Calculated properties

We ran r2SCAN on a random substitutional alloy of Zn(Al₀.₇₅Ga₀.₂₅)₂O₄ in Fd3̄m and found that its average Al–O nearest-neighbor distance is 1.92 Å and its average Ga–O nearest-neighbor distance is 1.98 Å.

When the (101) facet of yttrium copper silicide (YCu₂Si₂) in I4/mmm (outermost layer half a layer of Y, subsurface Cu) is calculated with r2SCAN, the scalar surface stress ½ Tr f (positive if tensile) is 0.7 N/m.

We ran r2SCAN on the (101) facet of DyMn₁₂ intermetallic in I4̄m2 (outermost layer Mn, subsurface DyMn₂ and, on the other side, outermost layer Mn, subsurface 2 Mn) and found that its surface energy γ̄ (mean of top and bottom surfaces) is 1.77 J/m2 and its directionally averaged mean tensile surface stress f is 0.5 N/m.

We ran r2SCAN on a fluorine dopant on an oxygen site next to the nitrogen interstitial in monoclinic hafnium oxide (remark: F_O–N_i can rearrange into a lower defect) and found that its metastable (1+/2+) level relative to the valence band maximum is 1.34 eV, its metastable (0/1+) level relative to the valence band maximum is 1.52 eV and its metastable (1-/0) level relative to the valence band maximum is 3.01 eV.

We ran DD-RSH-CAM on a holmium dopant on a tellurium site in ZnMoTeO₆ in P2₁2₁2 (remark: further charges may be stable; 4f levels left out) and found that its (1-/1+) level relative to the valence band maximum is 2.00 eV and its (1-/1+) level's depth below the conduction band minimum is 3.02 eV.

We ran HSE06 on C on O's site next to Ga on Si's site in alpha-quartz SiO2 in P3221 (remark: C_O–Ga_Si(+3) can rearrange into a lower defect; C_O–Ga_Si(+3) may not be converged; C_O–Ga_Si can rearrange into a lower defect; the host may rearrange around C_O–Ga_Si(+3)) and found that its total magnetic moment in charge state +3 is 0 Bohr magnetons.

When the (001) facet of titanium boride (Ti₃B₄) in Immm (outermost layer Ti, subsurface B) is calculated with r2SCAN, the work function φ is 3.66 eV.

When Mn₃PS₈ in R3̄m is calculated with r2SCAN+rVV10, the monolayer electron affinity χ is 5.29 eV, the monolayer total magnetic moment is 8 μB per formula unit, the monolayer thickness excluding van der Waals radii is 2.64 Å, the layer strain upon isolation from the bulk is 0.0 %, the d_interlayer (bulk) is 5.73 Å and the min. interlayer contact length is 3.66 Å.

We ran r2SCAN on a neutral vacancy on the nitrogen sublattice in orthorhombic magnesium germanium nitride (lattice site 4a (0.1 0.14 0.41), μ_N at the N-rich limit) and found that its energy of formation is 3.50 eV.

We ran r2SCAN on the (101) facet of ZnIn₄Ga intermetallic in I422 (outermost layer In, subsurface Ga and, on the other side, outermost layer In, subsurface Zn) and found that its surface energy γ̄ (mean of top and bottom surfaces) is 0.45 J/m2 and its directionally averaged mean tensile surface stress f is 0.9 N/m.

We ran r2SCAN on a neutral vacancy on the calcium sublattice in kilchoanite (tricalcium disilicate) (Ca-rich growth conditions, 8c site at fractional coordinates (0.17, 0.5, 0.52)) and found that its unrelaxed defect formation energy is 11.12 eV and its change in net magnetic moment is 2 Bohr magnetons.

When a beryllium dopant on a boron site in BaAl₂O(BO₃)₂ in R32 is calculated with r2SCAN with HSE06 band edges (remark: further charges may be stable), the (1-/0) level relative to the valence band maximum is 2.19 eV and the (1-/0) level's depth below the conduction band minimum is 4.19 eV.

When the (110) facet of B2 ScCo (outermost layer ScCo, subsurface ScCo) is calculated with r2SCAN, the work function φ is 4.20 eV.

When a silicon-on-nitrogen antisite next to a silicon-on-nitrogen antisite in β-silicon nitride in P6₃/m is calculated with PBE0, the binding energy E_b (Si(N)¹⁺ + Si(N)¹⁺ ⇌ (Si(N)-Si(N))²⁺, positive if bound) is -0.24 eV, the binding energy E_b (Si(N)¹⁻ + Si(N)¹⁺ ⇌ (Si(N)-Si(N))⁰, positive if bound) is 3.84 eV and the binding energy E_b (Si(N)¹⁻ + Si(N)¹⁻ ⇌ (Si(N)-Si(N))²⁻, positive if bound) is 0.35 eV.

When Sn on Bi's site in Bi6HfO8(PO4)2 in C2 (site 4c at 0.01 0 0.35) is calculated with r2SCAN with HSE06 band edges, the (0/1+) level relative to the valence band maximum is 1.93 eV, the (0/1+) level's depth below the conduction band minimum is 2.18 eV, the (1-/0) level relative to the valence band maximum is 1.99 eV and the (1-/0) level's depth below the conduction band minimum is 2.13 eV.

When a zirconium dopant on an yttrium site in yttrium scandium oxide (YSc₃O₆) in P2₁/m is calculated with HSE06 (remark: further charges may be stable), the (0/1+) level relative to the valence band maximum is 3.96 eV and the (0/1+) level's depth below the conduction band minimum is 0.31 eV.